When Ge2 Ir1 Pd3 [Ibam] is calculated with DFT (r2SCAN), the interband ε2 (3 eV) is 15 and the interband ε2 (5 eV) is 7.7.